| crystal | symmetry | system | theory | remark | overall reaction energy per atom removed [eV] |
|---|---|---|---|---|---|
| α-AlF₃(011̄2), 5c site | - | reaction Al* + 3 F* + 3 Hdmae(g) → Al vacancy + Al(dmae)3(g) + 3 HF(g) (dmae = 2-dimethylaminoethoxide) at a top Al atom (originally bonded to 5 F), lateral cell area of 1.92 nm² | ωB97M-V//r2SCAN+rVV10 | r2SCAN+rVV10 missed its lab check on which materials etch | 5.16 |
| MgF₂(110) | - | reaction Mg* + 2 F* + C2H6(g) → Mg vacancy + MgF(C2H5)(g) + HF(g) at a top Mg atom (originally bonded to 5 F), lateral cell area of 1.58 nm² | r2SCAN+rVV10 | this method missed its lab check on which materials etch | 8.43 |
| HfF₄ in its bulk form | C2/c | etch reaction HfF4(s) + 4 CF3COOH(g) → Hf(CF3COO)4(g) + 4 HF(g) | r2SCAN+rVV10 | - | 3.35 |
| bulk CaF2 | Fm-3m | etch reaction CaF2(s) + 2 HCOOH(g) → Ca(HCOO)2(g) + 2 HF(g) | HSE06-D3(BJ)//r2SCAN+rVV10 | only r2SCAN+rVV10 has a lab check's verdict | 3.68 |
| SnO₂(110) (rutile, fluorinated, F coverage 9.3 nm⁻²) | - | reaction Sn* + 4 F* + PEt3(g) → Sn vacancy + SnF4(PEt3)(g) at a top Sn atom (originally bonded to 5 O and 1 F), lateral cell area of 1.29 nm² | r2SCAN+rVV10 | not checked against measurements; sensitive to the slab's thickness | 4.24 |
| SnF₄(001) | - | reaction Sn* + 4 F* + 3 CH3COOH(g) → Sn vacancy + SnF(CH3COO)3(g) + 3 HF(g) at a top Sn atom (originally bonded to 6 F), lateral cell area of 1.65 nm² | RPBE//r2SCAN+rVV10 | r2SCAN+rVV10 missed its lab check on which materials etch | 1.43 |
| ScF₃(100) (5-fold-coordinated site) | - | reaction Sc* + 3 F* + 3 Zn(C2H5)2(g) → Sc vacancy + Sc(C2H5)3(g) + 3 ZnF(C2H5)(g) at a top Sc atom (originally bonded to 5 F), lateral cell area of 1.62 nm² | r2SCAN+rVV10 | this method missed its lab check on which materials etch; includes a rearrangement of the surface; the vacancy's form may be peculiar to r2SCAN+rVV10 | 9.44 |
| a-HfF₄ | - | reaction Hf* + 4 F* + 4 C2H6(g) → Hf vacancy + Hf(C2H5)4(g) + 4 HF(g) at a top Hf atom (originally bonded to 6 F), lateral cell area of 1.39 nm² | rev-vdW-DF2//r2SCAN+rVV10 | r2SCAN+rVV10 missed its lab check on which materials etch; one site of one small amorphous model | 12.12 |